Simulation summary

| Compound | Space group | Case | Functional | Remark | Result |
|---|---|---|---|---|---|
| L21 AlCo2Fe | - | dilute Ti impurity | r2SCAN | it replaces Fe; with a chemical potential of -0.5 eV for the replaced atom | heat of solution ΔH_sol from the pure element -1.12 eV |
| K2TeI6 | P21/c | Sb on Te's site, in equilibrium with the phases into which the crystal would decompose | r2SCAN+rVV10 with HSE06 band edges | - | formation energy E_f of the defect with charge -1 for a Fermi level at the top of the valence band 1.40 eV |
| α-Al2O3 | R-3c | C on Al's site next to Zn on Al's site | HSE06 | - | total spin moment for q = +2 2 μB; total spin moment for q = +1 1 μB; total spin moment for q = 0 0 μB; total spin moment for q = -1 1 μB; total spin moment for q = -2 0 μB |
| CaCu2Si2 | I4/mmm | (101) surface, ending in Ca over Cu | r2SCAN | - | work function 2.07 eV |